First-principles data

r2SCAN + spin-orbit coupling run on PbYCuS₃ in Pnma, #62 finished: SOC-induced valence-band spin splitting = 0.00 meV, spin-splitting coefficient α_VB = 0.00 eV Å, spin-splitting energy ΔE (CB) = 0.00 meV, SOC-induced spin-splitting parameter α (conduction band) = 0.00 eV Å